Simulation summary

| formula | space group | system | theory | result | observed |
|---|---|---|---|---|---|
| HfSnO₄ (hafnium tin oxide) | No. 113 | - | r2SCAN meta-GGA | lattice contribution to the thermal conductivity along a at 300 K (Boltzmann transport, r2SCAN functional) 18.73 W m-1 K-1; lattice thermal conductivity along the b axis at 300 K (BTE, r2SCAN) 18.73 W m-1 K-1; lattice thermal conductivity along the c axis at 300 K (BTE, r2SCAN) 25.51 W m-1 K-1; Λ at κ_cum/κL = 0.5 (r2SCAN phonon BTE, 300 K) 80.0 nm; κL (avg., isotopically pure, 300 K, r2SCAN-BTE) 21.33 W m-1 K-1; proportion of heat-carrying phonon scattering due to four-phonon interactions in an r2SCAN BTE calculation at 300 K 4.1 % | - |
| In₄SbTe₃ | No. 221 | - | r²SCAN+rVV10 | theoretical density 6.86 g/cc; decomposition energy (negative if stable) 48 meV/atom; cohesion energy 2.92 eV/atom; DOS at the Fermi level 0.32 per eV per atom | - |
| PdPt3S4 | P42/m | temperature: 300 | Boltzmann equation in r²SCAN | orientationally averaged κ_lat at 300 K from r2SCAN 26.2 W m-1 K-1; lattice thermal conductivity along the least conductive direction at 300 K (BTE, r2SCAN) 25.39 W m-1 K-1; κL,max/κL,min at 300 K (r2SCAN, BTE) 1.10; mean relative phonon linewidth at 300 K (BTE, r2SCAN) 0.21 %; Wigner coherence term as a fraction of the total lattice thermal conductivity at 300 K (r2SCAN, Boltzmann transport) 0.40 % | - |
| K3TeSe2Cl | Amm2 | (013) surface | r²SCAN+rVV10 | E_surf 0.31 J/m2 | - |
| ZrAl₈C₇ (zirconium aluminum carbide) | No. 166 | - | r2SCAN meta-GGA | λ (r2SCAN, electron doping of 0.05 e/atom) 0.35; logarithmic average phonon frequency ω_log at a doping of 0.05 electrons per atom in r2SCAN 32.9 meV; anisotropic Tc at a doping of 0.05 electrons per atom (r2SCAN) 5.0 K; r2SCAN superconducting transition temperature at a doping of 0.05 electrons per atom 0.6 K | - |
| KSbS₂ | No. 15 | - | r2SCAN meta-GGA | formation energy from the elements -0.87 eV/atom | - |
| TaIrSn | F-43m | - | r²SCAN+rVV10 | formation energy from the elements -0.61 eV/atom | - |
| MoO₃ (molybdenum oxide) | No. 197 | (100) slab | r2SCAN meta-GGA | IP 7.83 eV | MoO3 (Pnma): ionisation energy = 9.5 eV |
| SrLaAgTe₃ (strontium lanthanum silver telluride) | No. 62 | - | r²SCAN+rVV10 | modulus of rigidity (G) 19 GPa; Young's modulus of elasticity 48 GPa | - |
| W₂ReC₃ (tungsten rhenium carbide) | No. 187 | (101̄0) slab | r2SCAN meta-GGA | E_surf 3.53 J/m2 | - |
| K₃LiGeO₄ | No. 61 | - | r2SCAN meta-GGA | magnetic moment per atom 0.00 μ_B/atom | - |
| LaCuO2 | R-3m | temperature: 300 | Boltzmann equation in PET-MAD, on a structure that the potential relaxed and DFT didn't | coherence fraction κC/κL at 300 K (MLIP, BTE) 0.84 %; Γ_4ph/Γ_total of heat-carrying modes (300 K, BTE, ML potential) 19.5 %; phonon mean free path at 50% cumulative lattice thermal conductivity at 300 K (BTE, machine-learning potential) 154.8 nm; κph(300 K) along a from Boltzmann transport with a machine-learned force field 14.14 W m-1 K-1; b-axis lattice thermal conductivity at 300 K (machine-learned interatomic potential, phonon BTE) 14.14 W m-1 K-1; lattice thermal conductivity κL in the c direction at 300 K from the phonon BTE with a machine learning interatomic potential 15.94 W m-1 K-1 | - |
| BaSrZnGe | F-43m | - | r2SCAN meta-GGA | modulus of rigidity (G) 23 GPa; Young's modulus of elasticity 57 GPa | - |
| TiTa3C4 | Pm-3m | - | r2SCAN meta-GGA | theoretical density 12.17 g/cc; decomposition energy (negative if stable) 1 meV/atom; cohesion energy 8.19 eV/atom; DOS at the Fermi level 0.29 per eV per atom | - |
| wurtzite GeSi | P63mc | carriers: holes | PBEsol, with HSE06's band energies | hole mobility μh along the most favorable axis, calculated with full matrix elements 5700 cm2/V·s; ab-plane hole mobility μh for tetragonal, trigonal or hexagonal symmetry 5700 cm2/V·s; μp ∥ c (uniaxial crystal) 1900 cm2/V·s; μ(m*_DOS/m0)^(3/2) for holes 650 cm2/V·s; hole momentum relaxation time 840 fs; p-type Seebeck coefficient magnitude predicted by that model for 10¹⁸ carriers/cm³ 250 μV K⁻¹ | - |
| Fe2Co | P-3m1 | - | r2SCAN meta-GGA | modulus of rigidity (G) 104 GPa; Young's modulus of elasticity 265 GPa | - |
| Li₅Ti₈O₁₆ (lithium titanium oxide) | No. 166 | - | r²SCAN, from the optical spectrum | intraband plasma frequency 2.08 eV | - |
| Mn₂Co₄GeSi | No. 166 | - | r2SCAN meta-GGA | mean atomic volume 11.2 Å³ per atom | - |
| LiYH₄ (lithium yttrium hydride) | No. 88 | (101) slab | r2SCAN meta-GGA | IP 6.00 eV | - |
| TiSn₅O₃ (titanium tin oxide) | No. 4 | - | r2SCAN meta-GGA | modulus of rigidity (G) 28 GPa; Young's modulus of elasticity 70 GPa | - |
| Rb₂Hg₃Se₂S₂ | No. 60 | - | HSE06 hybrid DFT | calculated smallest direct gap 2.40 eV | - |
| intermetallic AcPb₃ (111) | No. 221 | - | r2SCAN meta-GGA | E_surf 0.52 J/m2 | - |
| intermetallic LiYMg₈ | No. 156 | - | r2SCAN meta-GGA | modulus of rigidity (G) 19 GPa; Young's modulus of elasticity 48 GPa | - |
| kotulskite (PdTe) | P63/mmc | - | derived from Eliashberg theory (on r²SCAN's linear response, with PBEsol's spin-orbit correction) | depairing critical current density in the clean limit 39 MA/cm² | - |